DFT results

Q: What does PBE+D3 give for a 2D form of Sb₄Se₃Te₃ [C2/m, #12] (2L)?
A: The ionization potential (IP) is 4.6 eV.